crystal  system  method  remark  result
(110) ZnF₂ surface  top Zn atom (originally bonded to 5 F) carrying 2 Cl (the surface has 2 F fewer), in-plane supercell area: 1.65 nm2  r²SCAN+rVV10  a state may be metastable  Bader charge of the Zn atom 1.42 e; total ligand charge by Bader partitioning -1.17 e; Δz(Zn), outward positive 0.10 Å; minimum Zn-surface bond length 2.00 Å; number of surface atoms still bonded to the Zn atom 4
amorphous InGaZnO₄ quenched at 270 K/ps  Zn atom (bonded to 5 O; 1.57 Å from the defect) at an O vacancy (charge +2; the missing O was bonded to 2 In and 2 Zn; nearest metals Zn at 1.6 Å, Zn at 1.9 Å, In at 2.5 Å, In at 2.6 Å and Ga at 3.0 Å)  DFT-r2SCAN  such values missed their lab check; a learned potential made the glass; includes a lasting rearrangement of the glass  ⁶⁷Zn quadrupolar coupling constant C_Q 24.1 MHz; quadrupolar asymmetry parameter η_Q 0.62
gaseous LaH2(OH)  name: dihydrido(hydroxo)lanthanum  ωB97X-D3(BJ)  -  ZPVE 0.557 eV; lowest harmonic wavenumber ν̃_min 244 cm^-1; highest harmonic frequency 3979 cm^-1
polar orthorhombic (Pca21) Hf0.5Zr0.5O2 with Er on 6.25% of the cation sites and compensating vacancies on 1.56% of the O sites  (111) film at -2% biaxial strain, one quasi-random Hf15Zr15Er2O63 cell  r²SCAN+rVV10  -  effective coordination number around Er 6.4; average bond length of Er 2.233 Å; effective coordination number around Hf 6.7; average bond length of Hf 2.117 Å; effective coordination number around Zr 6.6; average bond length of Zr 2.129 Å
the gas-phase ion-pair formation e⁻ + Htriaz → (CH3)2CHNHNNC(CH3)2⁺ + H⁻ + e⁻  parent molecule: 1,3-diisopropyltriazene  r²SCAN-D4//ωB97X-D3(BJ)  not checked against measurements  thermochemical threshold at 0 K 8.45 eV
the gas-phase reaction Zr(NMe2)3 → Zr(NMe2)2 + NMe2  -  a collision-limit estimate on CCSD(T)//PBE0-D3(BJ)  not checked against measurements; a ground state's spin is unsure  log10 of the upper-bound first-order rate constant (s⁻¹) in the high-pressure limit at 200 °C -22.6; log10 of the upper-bound first-order rate constant (s⁻¹) in the high-pressure limit at 300 °C -15.3; log10 of the upper-bound first-order rate constant (s⁻¹) in the high-pressure limit at 400 °C -10.2
gaseous Bi(OH)  name: hydroxobismuth  ωB97M-V//ωB97X-D3(BJ)  -  spin multiplicity of the lowest electronic state 3
2×1-reconstructed (100) face of silicon with one hydrogen atom chemisorbed on every dimer atom  band of the twist of CH2 bonded to two C (mixed with the twist of CH2 bonded to C and Si; one mode per cell) at the reacting site after the step Si-H* + Si(nPr)Cl3 → Si-Si(nPr)Cl2* + HCl, slab model with a cell area of 1.2 nm²  r²SCAN+rVV10  not checked against measurements; this method's intensities are noisy on Si and Ge, and weak ones by twofold or more; the product may have lower forms  per-cell infrared absorption intensity for light polarized normal to the surface 0.7 km/mol
amorphous In-Zn oxide (In:Zn = 1:3)  In atom (bonded to 6 O at 2.10 to 2.63 Å), defect-free, quenched sample 3  r²SCAN with semicore states  such values missed their lab check, which had only other elements; a learned potential made the glass  ¹¹⁵In C_Q 256 MHz
Ga₂O₃ in the amorphous state  Ga atom (bonded to 4 O; 3.79 Å from the defect) at interstitial H (charge -1; as a hydroxyl; nearest metals Ga at 2.3 Å, Ga at 2.5 Å, Ga at 2.6 Å, Ga at 2.9 Å and Ga at 3.2 Å)  HSE06 on r²SCAN geometries  such values missed their lab check; a learned potential made the glass; metals trap two of the electrons, and in HSE06 such forms are almost never as stable as charge +1; includes a lasting rearrangement of the glass  ⁷¹Ga quadrupole coupling C_Q (eQV_zz/h) -17.6 MHz
NH₂NH on Mo(110) precovered with 1.1 ethylbenzene molecules per nm²  1.75 nm² cell, PhEt: ethylbenzene  rev-vdW-DF2  -  d(N_ads–Mo_surf), shortest 2.16 Å; N–H bond distance in the adsorbate 1.03 Å; N–N bond distance in the adsorbate 1.46 Å
MoO₂Cl → MoOCl + O (gas phase)  -  CCSD(T)//ωB97X-D3(BJ)  not checked against measurements; some of this molecule's thresholds have a large triples correction  ΔE_diss(0 K) 6.32 eV
amorphous indium zinc oxide (In:Zn = 2:1 in atomic ratio) with interstitial hydrogen  -  DD-PBE0  a learned potential made the glass; not checked against measurements; leaves out levels buried in the valence band; some of its traps are shallow in r2SCAN, and may ionise in a larger cell  standard deviation over sites of the filled Kohn-Sham defect level (charge -1, as a hydroxyl beside two trapped electrons) 0.44 eV
reaction Rh(C2H4)2(Cp)* + H* → Rh(C2H4)2* + CpH* on Al/Rh-terminated RhAl(110)  -  rev-vdW-DF2  this method puts whole depositions too far uphill  reaction energy with each species adsorbed separately -1.57 eV
monoclinic HfO₂  Rh-for-Hf substitution (Rh_Hf), net spin moment: 3 μB for charge +2, 2 μB for charge +1  DFT-r2SCAN  the same atoms are lower as another defect; the spin is unsure; one charge would lose its carrier to a band; such energies were too low in their lab check  E_em^vert (e⁻ capture, initial q = +2) 4.17 eV
F-terminated α-cristobalite SiO₂(101) (4.9 F/nm²)  surface Si atom (bonded to F and 2 O, and to O of the adsorbate; 1.5 Å below the adsorbate-free surface's top heavy atom) beside adsorbed atomic O, adsorbate coverage of 0.61 per nm²  PBEsol ΔSCF on r²SCAN+rVV10 geometries  its lab check passed, but had no case like this; a bond of the surface opens  Si 2p3/2 core-electron binding energy (CEBE) from the adsorbate-free substrate's vacuum level on a scale anchored to one measured line 109.72 eV; XPS chemical shift of Si 2p3/2 from the substrate component 0.21 eV
gas-phase dissociative electron attachment e⁻ + Mo(EtCp)(CO)2(NO) → Mo(EtCp)(CO)(NO)⁻ + CO  -  B2GP-PLYP-D3(BJ)//ωB97X-D3(BJ)  not checked against measurements; spin-contaminated  thermochemical threshold at 0 K 1.33 eV
NH₂/NH-terminated β-Si₃N₄(0001) with 6.0 NH₂ nm⁻² and 6.0 NH nm⁻²  surface N atom (bonded to 2 Si, and to Si of the adsorbate; 1.4 Å below the adsorbate-free surface's top heavy atom) beside the adsorbed product of the step N-H* + N-SiHCl2* → (N)2SiHCl* + HCl (earlier: SiHCl3 binds at N-H and loses Cl as HCl), adsorbate coverage of 0.67 per nm²  PBEsol ΔSCF on r²SCAN+rVV10 geometries  its lab check passed, but had no case like this; the product may have lower forms  N 1s core-electron binding energy (CEBE) from the adsorbate-free substrate's vacuum level on a scale anchored to one measured line 401.12 eV; XPS chemical shift of N 1s from the substrate component 0.57 eV
hydrogenated amorphous silicon carbonitride (a-SiCN:H, 39 at.% H, Si₃₆N₂₂C₂₈H₅₄ cell)  reaction Si-N + H2 → Si-H + H-N of one molecule with one Si-N bond, one scissile bond of 1.75 Å, selected for a low-energy TS, Si under attack linked to 2 N and 2 C, leaving-group N linked to 1 H and 2 Si at 108° and 115° to the scissile bond  r²SCAN on r²SCAN+rVV10 geometries  barely checked against measurements; the glass is a bond-switching model; probably about 0.2 eV too low, to judge by coupled cluster on molecules; the highest of 2 saddles; the attacked bond doesn't fully break  energy of the transition state with respect to the separated reactants (free molecule and glass) 1.67 eV; activation energy relative to the molecule's lowest-energy state next to the bond 1.69 eV
gas-phase dissociative ionization e⁻ + GaH3(NCMe) → GaH3 + MeCN⁺ + 2 e⁻  NCMe: acetonitrile  B2GP-PLYP-D3(BJ)//ωB97X-D3(BJ)  not checked against measurements  thermochemical threshold at 0 K 12.68 eV
InP (F-43m) with Se on 3.12% of the P sites (6.1×10²⁰ cm⁻³)  periodic array of neutral dopants, at the undoped r2SCAN+rVV10 lattice, no spin-orbit coupling  LAK on r²SCAN geometries  the same calculation in HSE06 missed its lab check  band-filling shift of the absorption edge for as many electrons in the rigid bands of the dopant-free host 0.891 eV; optical mass m_opt of the unperturbed host bands filled to the same electron concentration 0.293 mₑ; unscreened ħω_p (undoped host, rigid bands, same electron concentration) 1.70 eV
silicon nitride wet-etch step in which water, aided by NH₃, cleaves the Si-N bond of the model cluster Si(NH₂)₃-N(SiH₃)₂ in aqueous solution  associative attack at 1 molar etchant, with 3 more water molecules included explicitly  PBE0-D3(BJ)/SMD//B3LYP-D4  this method missed its lab check; in ωB97M-V/SMD it lies below a neighboring minimum, so is no barrier from that side  relative free energy of TS3 (2 H transfers, 25 °C, isolated reactants = 0) 31.2 kJ mol⁻¹
180° domain boundary on (112̄0) in wurtzite ZnO  armchair inversion domain boundary, +1% biaxial strain perpendicular to the c axis  DFT-r2SCAN  not checked against measurements  domain wall formation energy per unit area 179.1 mJ/m²; domain-wall migration barrier per unit area 114.9 mJ/m²; change in polarization across the domain wall 160.7 μC cm⁻²
Si-H bond breaking by aqueous OH⁻ etchant on silicon (Si(SiH₃)₂(OH)-H cluster model)  associative attack at 1 molar etchant, with 3 more water molecules included explicitly  DLPNO-CCSD(T)/CBS//B3LYP-D4 plus ωB97M-V/SMD solvation  this method missed its lab check  ΔG‡ at 25 °C (maximum rise in G from the reactants or any prior minimum) 67.4 kJ mol⁻¹; log10 of the reaction rate per bond in 1/s from the Eyring equation at 25 °C with 1 M etchant 1.0
neutral Si–Ge bond hydrolysis in SiH₂F–GeH₃ (SiGe cluster model) in water  associative reaction in pure water with 3 more waters included explicitly  PBE0-D3(BJ)/SMD//B3LYP-D4  this method missed its lab check; the change with temperature is unreliable; ωB97M-V's barriers for Ge and SiGe are far above those from measured etch rates  decadic logarithm of the Eyring–Polanyi rate per bond in s⁻¹ at 80 °C in neat water 1.3; decadic logarithm of the Eyring–Polanyi rate per bond in s⁻¹ at 160 °C in neat water 2.1
gaseous POF3⁻  doublet, anion of: phosphoryl fluoride  ωB97X-D3(BJ)  -  ZPVE 0.303 eV; lowest harmonic wavenumber ν̃_min 202 cm^-1; highest harmonic frequency 1227 cm^-1
gaseous HfCl3(OH)  name: trichloro(hydroxo)hafnium  PBE0-D3(BJ)//ωB97X-D3(BJ)  not checked against measurements  vertical ionisation energy (VIE) 11.18 eV; IE_ad 10.88 eV; adiabatic electron affinity EA_ad 0.64 eV; anion VDE 2.15 eV
CH₃O* dissociation to CH₃* + O* at the (111) surface of iridium  -  harmonic transition-state theory on optB88-vdW//rev-vdW-DF2  the same calculation in rev-vdW-DF2 missed its lab check on barriers  log10 k_fwd (s⁻¹) at 200 °C -0.9; log10 k_fwd (s⁻¹) at 300 °C 1.6; log10 k_fwd (s⁻¹) at 400 °C 3.3; log10 of the backward rate constant in site⁻¹ s⁻¹ at 300 °C and unit coverages -3.4
gaseous ZnCl(NiPr2)  name: chloro(diisopropylamido)zinc  binary-encounter-Bethe (BEB) theory on Hartree-Fock orbitals with an ωB97M-V threshold  not checked against measurements  Maxwellian EII rate coefficient at kT_e = 2 eV 6.2e-16 m³/s; Maxwellian EII rate coefficient at kT_e = 3 eV 4.4e-15 m³/s; Maxwellian EII rate coefficient at kT_e = 5 eV 2.8e-14 m³/s; Maxwellian EII rate coefficient at kT_e = 10 eV 1.5e-13 m³/s
InN(0001)-(2×2):H with N adatoms  reaction H(g) + H* → H2(g) (abstraction by a radical) at a surface N adatom, 1.30 nm² simulation cell  rev-vdW-DF2//r²SCAN+rVV10  r2SCAN+rVV10 missed its lab check on barriers  energy barrier measured from the adsorbed state 0.09 eV; TS energy vs. separated reactants 0.02 eV; energy barrier of the reverse surface reaction, from adsorbed products 0.11 eV; energetic span δE, max(E_j − E_i) with state j after state i, desorption included 0.09 eV
fully strained Al₀.₅Ga₀.₅N on (0001) GaN  N atom (bonded to 2 Al at 1.91 Å and 2 Ga at 1.97 Å; 1.0 Å into the Al0.5Ga0.5N from the interface at the Ga face (0001) of GaN) in a stack  r²SCAN ΔSCF on HSE06 geometries  atoms' shifts narrowly missed their lab check; one small model of the interface; the alloy is an ordered stand-in; includes this model's interface dipole  nitrogen 1s binding energy minus its average over the interior of the GaN 0.04 eV
gaseous AlCl2(dmp)⁻  doublet, anion of: dichloro(3-dimethylaminopropyl)aluminium  ωB97X-D3(BJ)  the ion is at best metastable  C–Al–N valence angle 78 °; θ(Cl–Al–Cl) 102 °; narrowest Cl–Al–N angle 85 °; maximum Cl-Al-N angle 173 °